Compound & Space group & System & Theory & Remark & Result \\
\hline
Cd₂Bi & P6/mmm & - & DFT (PBE) & - & mean Fermi speed 8.751 10⁵ m/s \\
D022 vanadium trialuminide & - & - & RPBE & - & mean Fermi speed 2.102 10⁵ m/s \\
B2 MgPd & - & - & DFT (PBEsol) & doubtful & mean Fermi speed 6.096 10⁵ m/s \\
TiS2 & P-3m1 & +0.75% uniaxial strain along [11-20] & DFT-LDA & - & mean Fermi speed 3.500 10⁵ m/s; E_strain 0.466 meV per atom; σ (uniaxial, tension positive) 1.160 GPa \\